Calculated properties

At the LAK on r2SCAN geometries level, an O atom (bonded to 2 In and 1 Ga; 2.99 Å from the defect) at interstitial H (charge -1; as a hydroxyl; nearest metals Ga at 2.2 Å, Ga at 2.5 Å, Ga at 2.7 Å, Zn at 2.8 Å and In at 3.0 Å) in InGaZnO4 with an amorphous structure (remark: such values missed their lab check; a learned potential made the glass; metals trap two of the electrons, and in HSE06 such forms are almost never as stable as charge +1; includes a lasting rearrangement of the glass) shows a ¹⁷O quadrupolar coupling constant C_Q of 5.18 MHz.